{"formula": "orthorhombic Sc5SbSe4", "sg": "#71", "xc": "r2SCAN+rVV10", "magnetic moment per atom [μ_B/atom]": 0.00}
{"formula": "Ba2CdAs2", "sg": "Cmc21", "xc": "HSE06+D3", "magnetic moment per atom [μ_B/atom]": 0.00}
{"formula": "monoclinic disodium cyanamide", "sg": "#12", "xc": "the RPA on formation and cohesion (on r2SCAN's orbitals)", "atomisation energy per atom within the random phase approximation (RPA) [eV atom⁻¹]": 4.26, "energy of formation from the elements within the RPA [eV atom⁻¹]": -0.53}
{"formula": "wurtzite magnesium selenide", "sg": "#186", "xc": "diffusion Monte Carlo on cohesion (with LDA's fixed nodes, against r2SCAN)", "DMC correction to E_coh [eV atom⁻¹]": 0.01}
{"formula": "orthorhombic Ga2Co3Fe3", "sg": "#47", "xc": "r²SCAN", "K_0 [GPa]": 174}
{"formula": "(111)-oriented monoclinic fluorophenol surface", "sg": "#4", "xc": "r2SCAN+rVV10", "surface formation energy [J/m2]": 0.19}
{"formula": "tetragonal CuZrSiAs", "sg": "#129", "xc": "r²SCAN", "K_0 [GPa]": 133}
{"formula": "monoclinic V2OF8", "sg": "#13", "xc": "HSE", "magnetic moment per atom [μ_B/atom]": 0.00}